{"compound": "ZB InAs", "system": "molybdenum-on-indium substitution (Mo(In)), 1 in 16", "method": "HSE06", "remark": "doubtful: it includes the strain energy of another functional's geometry", "substitution energy [eV]": 3.1}
{"compound": "monoclinic Sr2Bi2O5", "space_group": "P21/c", "system": "neutral missing bismuth atom (v(Bi)), 36-atom cell", "method": "HSE06", "remark": "doubtful", "calculated widest gap near the Fermi level [eV]": 1.963}
{"compound": "tetragonal ZrTiPd2Cu2Al2", "space_group": "P-4m2", "method": "PBEsol", "volume [Å³/atom]": 15}
{"compound": "monoclinic CdHgSTe", "space_group": "Pm", "method": "rev-vdW-DF2", "calculated gap between filled and empty levels [eV]": 0.000}